DFT results

[transition-state theory on HSE06-D3(BJ)//r2SCAN+rVV10] amorphous Ta2O5 with 4.7 OH/nm², reaction O-H* + Ru(tmm)(CO)3 → O-Ru(CO)3(tmm·H)* (Ru(tmm)(CO)3 = tricarbonyl(trimethylenemethane)ruthenium) at a full inhibitor layer of bis(dimethylamino)dimethylsilane (bound by SiMe2(NMe2)2 + H* → SiC4H12N* + C2H7N; 3.1 per nm²), less one molecule per cell,, A = 1.27 nm², P = 10 Pa (remark: not checked against measurements; from a constrained structure, not a true saddle; one patch of a glass that a learned potential made; the product can fall back, so it assumes a further step that takes 1 s; the slab has a lower form; with estimated vibrations): log10 of net reaction events per site per second at 150 °C, disregarding competing reactions = -11.8, log10 of net reaction events per site per second at 250 °C, disregarding competing reactions = -12.3, log10 of net reaction events per site per second at 350 °C, disregarding competing reactions = -12.6
[r2SCAN+rVV10] Na single atom + 21.8° 5/7 tilt GB (B-B bonds) in free-standing h-BN monolayer, adsorption site on approach from below: Bader effective charge of Na, positive for electron loss = 0.13 e, site-projected moment of Na (Hirshfeld scheme) = 0.79 μB, total magnetic moment = 1 μB, minimum Na–B separation = 3.90 Å
[HSE06 (relaxed in HSE06)] amorphous InGaZnO4 with one O atom replaced by N, O site with d(O–Ga) = 1.83 Å and d(O–Zn) = 1.93, 1.96 Å in the defect-free cell (remark: a learned potential made the glass; not checked against measurements, and a related check on crystals missed; one site in one model): charge-state transition level (-1/0) under the CBM = 0.68 eV, charge-state transition level (-1/0) referenced to the VBM = 1.95 eV
[rev-vdW-DF2] SiH3 on Si/Ru(0001) at an Si precoverage of 11.8 atoms/nm², surface cell area 1.02 nm² (remark: this method missed its lab check on clean surfaces; the surface itself rearranges; the layer rearranges into a lower form than its reference): formation energy referenced to gas-phase SiH4 and H2 = -0.99 eV, ΔE_ads relative to the clean surface (positive = weaker adsorption) = 1.61 eV